DFT (r2SCAN) gives SrCaCuAu in Amm2, orthorhombic an average volume of strontium atoms by Bader partitioning of 21.1 Å³, an average volume of calcium atoms by Bader partitioning of 16.8 Å³, an average volume of copper atoms by Bader partitioning of 30.6 Å³ and an average volume of gold atoms by Bader partitioning of 38.2 Å³. r²SCAN+U gives BaVO₃ in P1, triclinic a magnetization M of 0.00 μB per atom. DFT (r2SCAN) gives MgBeS₂ in Cm, monoclinic a m*h,b of 0.39 m_0, a hole effective mass mh* at 29° to the [101] axis of 2.0 m_0 and a hole effective mass mh* at 5° to the [101̄] axis of 13 m_0. r²SCAN+rVV10 gives CsHgSbTe3 in Cmc21 a magnitude of the Sb quadrupole coupling constant of 36.0 MHz and a highest NQR transition frequency for Sb of 10.6 MHz.